Compound  Space group  Case  Method  Theoretical energy gap [eV]  lab value
RbBr  Fm-3m  using the KBr cell parameters  GW (G₀W₀@PBE)  6.93  unstrained RbBr (rocksalt, Fm-3m): band gap 7.4 eV